Simulation summary

La2ZnIn (1 1 0) (P4/mmm), slab thickness = 5.3 Å by PBEsol (remark: doubtful: the cells may differ in a second way, such as a distortion that only some of them made, so their differences needn't come from the stated change) -> surface energy 0.89 J/m2
Pd3Bi (Pmma), neutral Pd vacancy defect (site 3 of 4), 32-atom supercell, Bi-rich conditions by HSE06 (remark: doubtful: it includes the strain energy of another functional's geometry) -> defect formation energy 0.37 eV
Ni4Zn, (110) film, about 12 Å thick ({210} on the underlying cubic axes), with Co for the outermost Ni by HSE06 -> calculated energy band gap 0.00 eV
MgPb3SnS5 (11-20) (R3m), slab thickness = 8.1 Å by SCAN (remark: doubtful: the cells may differ in a second way, such as a distortion that only some of them made, so their differences needn't come from the stated change) -> electron affinity 3.13 eV
Pd6Au5Al (Immm), neutral Au vacancy defect (site 2 of 3), 24-atom host supercell by HSE06 -> density of states within about 0.4 eV of the Fermi energy 0.248 states/eV per atom
VW2Si6 (I4/mmm) by PBEsol -> density of states within about 0.4 eV of the Fermi energy 0.258 states/eV per atom
MnCo4 (I4/m) by optPBE-vdW -> density of states within about 0.2 eV of the Fermi energy 1.468 states/eV per atom, spin polarization near the Fermi level -26.52 %, maximum atom-resolved spin moment 2.828 μB
Y2Ge3 (0 0 1) (Immm), slab thickness = 4.2 Å by LDA -> density of states within about 0.2 eV of the Fermi energy 1.096 states/eV per atom
4H-SiC (P63mc), Ag at the Si position (site 1 of 2), x_Ag = 2.78% by HSE06 (remark: doubtful: the moment doesn't fit the electron count, so bands are partly filled on this k-mesh) -> calculated width of the largest electronic gap close to EF 1.431 eV, calculated E_LUMO − E_HOMO 0.000 eV, net spin magnetic moment per cell 1.5 μB, maximum atom-resolved spin moment 0.245 μB [expt.: undoped SiC (4H, P63mc): band gap = 3.3 eV (indirect)]
TaIr (P4/mmm), (110) surface, 8.1 Å film by PBEsol -> density of states within about 0.2 eV of the Fermi energy 0.962 states/eV per atom
Lu4SiCCl4 (P2/m) by rev-vdW-DF2 -> crystal density 6.624 g/cm³, ⟨dNN⟩ 2.600 Å, length of lattice vector a 6.636 Å, b-axis lattice constant 3.650 Å, unit cell dimension c 9.420 Å, angle between the a and c axes of the conventional cell 104.3 deg
CaMg4Sn3 (P4/mmm) by HSE12s -> density of states within about 0.4 eV of the Fermi energy 0.177 states/eV per atom
Mg2NF (Fd-3m) by mBJ -> 50th-percentile optical transition energy 10.31 eV
MgSc4AgZn2 (11-20) (R-3m), slab thickness = 7.2 Å by HSE06 -> WF 3.92 eV
Ca3Ga4Si2 (1 1 0) (C2/m), slab thickness = 7.8 Å by rMS-RPBEl (remark: doubtful: it includes the strain energy of another functional's geometry) -> surface energy 0.96 J/m2
ZrTa2Al4 (I4/mmm), (101) surface, 4.2 Å film by r2SCAN -> density of states within about 0.2 eV of the Fermi energy 0.805 states/eV per atom
D022 VAl3 (I4/mmm) by SOGGA11 -> density of states within about 0.4 eV of the Fermi energy 0.319 states/eV per atom
Cd2Sn2AsSb3 (C2), Al at the Cd position, substituted fraction x = 1/8 by r2SCAN (remark: doubtful) -> substitutional energy 0.18 eV
MoO2Cl2 (Cc) by r2SCAN -> calculated width of the largest electronic gap close to EF 2.323 eV, calculated E_LUMO − E_HOMO 2.323 eV
Y2Cu2Te (P-6m2) by LDA -> density of states within about 0.4 eV of the Fermi energy 0.641 states/eV per atom
RuAsTe (P21/c) by r2SCAN -> length of lattice vector a 6.395 Å, b-axis lattice constant 6.328 Å, unit cell dimension c 6.439 Å, crystal density 8.432 g/cm³, ⟨dNN⟩ 2.507 Å, angle between the a and c axes of the conventional cell 113.4 deg [expt.: density = 8.58 g/cm³ (arsenopyrite type, 298 K, X-ray density)]
Ta5W4Ru (P4/mmm) by SevenNet-0 (machine-learned potential) (remark: without LO-TO splitting) -> maximum zone-center phonon frequency (no LO-TO splitting) 151 cm-1
MoWIr2Rh6Ni6 (I-42m) by r²SCAN+rVV10 -> density of states within about 0.4 eV of the Fermi energy 1.051 states/eV per atom, spin polarization near the Fermi level -20.27 %, maximum atom-resolved spin moment 0.720 μB, E_mix (ref. MoIrRh3Ni3 and WIrRh3Ni3, both P-4m2) -9.035 meV atom⁻¹
Ag2AlBO4 (I-4) by HSE06 -> calculated direct band gap 2.866 eV
SrPbCa2Zn2S6 (Amm2) by r2SCAN -> crystal density 4.129 g/cm³, ⟨dNN⟩ 2.529 Å, length of lattice vector a 10.75 Å, b-axis lattice constant 3.958 Å, unit cell dimension c 13.19 Å, Pb–neighbour distance averaged over the 6 closest atoms 3.047 Å
WAs2 (Cmc21), (010) surface, 11.7 Å film by MS-B86bl -> WF 4.73 eV
Mg2Ge3O8 (P63mc), Zn at the Mg position (4-fold site), substituted fraction x = 1/4 by SevenNet-l3i5 (machine-learned potential) -> substitutional energy 2.52 eV
Ca3LaAu4 (Im-3m) by r2SCAN -> length of lattice vector a 7.295 Å
AgSbSe3 (C2/m) by PBEsol -> lowest Γ-point phonon frequency excluding acoustic modes (imaginary reported as negative) 41.79 cm-1
Ga5PAs2Sb2 (Cm), (010) surface, 4.1 Å film by HSE06 -> electron affinity 3.53 eV
VNiGa (11-20) (P63/mmc), slab thickness = 4.1 Å by r2SCAN -> WF 4.92 eV
Ba2HfZrS6 (P4mm) by TM -> cell volume per atom 24.8 A^3/atom